## Au2Nb3S6Te (P-62m)
WC results
volume: 18.7 Å³ per atom

## In$_2$GeSiO$_7$ (Cm, #8), +1.5% uniaxial strain along [100], other dimensions held
DFT (PBEsol) results
calculated band gap: 2.32 eV

## Sr$_2$PdMgO$_4$ (P4/mmm, #123)
DFT-LDA results
volume: 16.7 Å³ per atom

## RuCu$_9$Al$_2$ (P$\bar{3}$m1, #164), at 5 GPa
r2SCAN meta-GGA results
lattice constant a: 4.054 Å
lattice constant c: 9.927 Å
density: 8.543 g/cm³
mean distance to the nearest neighbour: 2.452 Å
shortest distance from Cu to its first shell of neighbours: 2.427 Å
longest distance from Cu to its first shell of neighbours: 2.873 Å

## ordered CdS$_{0.5}$Se$_{0.5}$ (P4/mmm, #123), -0.8% uniaxial strain along [001]
PBEsol+SOC results
volume: 20.9 Å³ per atom

## Ti$_2$AgCu$_3$Al$_2$ (Pm, #6), -4.5% biaxial strain in the (010) plane, other dimensions held
DFT-LDA results
magnetic moment: 0.00 μB per atom

## NbHfO4 (P-4m2)
MACE-MPA-0 (machine-learned potential) results
lowest optical phonon at the zone centre (negative if imaginary): 60.47 cm⁻¹

## TaMoSe$_3$Te (P3m1, #156)
rev-vdW-DF2 results
density of states within about 0.2 eV of the Fermi level: 0.599 states/eV per atom

## Ni2PdIrSi4 (Pm)
r2SCAN meta-GGA results
density of states within about 0.2 eV of the Fermi level: 0.226 states/eV per atom

## Ca4SbI5 (I4/mmm)
PBE+D3(BJ) results
hole mass (harmonic mean over directions): 0.578 m_e

## cinnabar-type mercury telluride, -1% biaxial strain in the (0001) plane
r2SCAN meta-GGA results
remark: doubtful
electron effective mass: 0.44 electron masses
lab value: unstrained HgTe (cubic, F-43m): electron mass 0.03 m_e

## AsSc3SeTe5, sheet
DFT-LDA results
calculated band gap: 0.20 eV

## rhombohedral perovskite potassium niobate
PET-OMAD-S (machine-learned potential) results
bulk modulus: 123 GPa
lab value: KNbO3 (orthorhombic, Amm2): bulk modulus 143 GPa (300 K, isothermal, Murnaghan fit to 12 GPa, high-pressure X-ray diffraction)

## Zn$_2$PBr, 2D slab
HSE06@PBE results
remark: doubtful
ionization energy: 4.84 eV

## BeMg$_3$Hg$_3$Te$_7$ (R3m, #160)
SevenNet-0 (machine-learned potential) results
remark: without LO-TO splitting
highest zone-center phonon: 441 cm⁻¹

## La$_2$MoN$_2$O$_2$ (P$\bar{6}$m2, #187), at 1.5 GPa
WC results
remark: doubtful
spin polarisation near the Fermi level: -23.20 %